DFT results

r²SCAN+rVV10 predicts that NO/W(110), clean surface (coverage 0.88 per nm², reacted: split into N (on W) and O (on W), 1 N-O bond opened) (remark: this method missed its lab check; other products may be lower) has a reactive chemisorption energy, gas-phase reference (negative = exothermic) of -7.71 eV.

rev-vdW-DF2//r²SCAN+rVV10 gives SiH$_2$I$_2$ on Si(100)-(2×1) with each dimer atom capped by a single Cl (coverage 0.85 per nm², reacted: split into SiH2ClI (with Cl from the surface, unbound) and I (on Si), 1 I-Si bond opened) (remark: not checked against measurements; other products may be lower) a reactive chemisorption energy, gas-phase reference (negative = exothermic) of -0.44 eV.

r²SCAN+rVV10 predicts that Si$_2$Cl$_6$ adsorbed on hydroxylated monoclinic HfO$_2$(-111) with 2.3 × 10¹⁴ terminal and 2.3 × 10¹⁴ bridging OH per cm² (coverage 0.76 per nm², reacted: split into Si2Cl5 (on Hf and O) and Cl (on Hf), 1 Si-Cl bond opened) (remark: not checked against measurements; other products may be lower) has a reactive chemisorption energy, gas-phase reference (negative = exothermic) of -2.89 eV.

r²SCAN+rVV10 predicts that SnCl$_4$ adsorbed on the clean NiAl(110) surface (coverage 1.08 per nm², reacted: split into SnCl3 (on Al and Ni) and Cl (on Al and Ni), 1 Sn-Cl bond opened) (remark: this method missed its lab check; other products may be lower) has a reactive chemisorption energy, gas-phase reference (negative = exothermic) of -3.23 eV.

r²SCAN+rVV10 gives ZrCp(NMe2)3 adsorbed on bare amorphous InGaZnO4 (coverage 0.86 per nm², reacted: split into ZrC9H17N2 (on O and Zn) and C2H6N (on Ga), 1 Zr-N bond opened) (remark: not checked against measurements; one small patch, and a learned potential made the glass; other products may be lower) a reactive chemisorption energy, gas-phase reference (negative = exothermic) of -4.11 eV.

vdW-DF2 gives tricarbonyl(2,3-dimethylbutadiene)ruthenium adsorbed on Mo(110), with half a layer of O in threefold hollows (2×1) (coverage 0.89 per nm², reacted: split into RuC8H10O2 (on Mo and O) and CO (on Mo), 1 Ru-C bond opened) (remark: not checked against measurements; other products may be lower) a reactive chemisorption energy, gas-phase reference (negative = exothermic) of -0.57 eV.

rev-vdW-DF2 gives hexafluoroacetylacetone (enol) adsorbed on bare θ-TaN(0001), ending in Ta (coverage 1.12 per nm², reacted: split into C5HO2F6 (on Ta) and H (on Ta), 1 O-H bond opened) (remark: the same calculation in r2SCAN+rVV10 missed its lab check; the surface is metastable, as it has a lower form; other products may be lower) a reactive chemisorption energy, gas-phase reference (negative = exothermic) of -6.40 eV.

ωB97M-V//r²SCAN+rVV10 predicts that hexafluorobutadiene adsorbed on bare β-Ga2O3(010) (coverage 0.73 per nm², reacted: split into F (on Ga) and C4F5 (on Ga and O), 1 C-F bond opened) (remark: not checked against measurements; the surface is metastable, as it has a lower form; other products may be lower) has a reactive chemisorption energy, gas-phase reference (negative = exothermic) of -3.93 eV.

vdW-DF2 predicts that PH3 adsorbed on bare Ta(110) (coverage 0.81 per nm², reacted: split into P (on Ta) and 3 × H (on Ta), 3 P-H bonds opened) (remark: the same calculation in r2SCAN+rVV10 missed its lab check) has a reactive chemisorption energy, gas-phase reference (negative = exothermic) of -3.98 eV.

r²SCAN+rVV10 predicts that HfCp2Me2 adsorbed on bare RuO2(110) (coverage 0.85 per nm², reacted: split into HfC10H10 (on O and Ru) and C2H6 (unbound), 3 Hf-C bonds opened and 1 C-C bond formed) (remark: this method missed its lab check; the slab's magnetism is unchecked; the slab's magnetism is probably much exaggerated; other products may be lower) has a reactive chemisorption energy, gas-phase reference (negative = exothermic) of -5.58 eV.

ωB97M-V//r²SCAN+rVV10 gives F2 adsorbed on bare anatase TiO2(101) (coverage 0.86 per nm², reacted: split into 2 × F (on Ti), 1 F-F bond opened) (remark: not checked against measurements; other products may be lower) a reactive chemisorption energy, gas-phase reference (negative = exothermic) of -3.40 eV.

vdW-DF2 predicts that acetone adsorbed on Co(0001), with a full layer of H in fcc hollows (coverage 1.19 per nm², reacted: C3H7O (with H from the surface, on Co)) (remark: not checked against measurements; other products may be lower) has a reactive chemisorption energy, gas-phase reference (negative = exothermic) of -0.58 eV.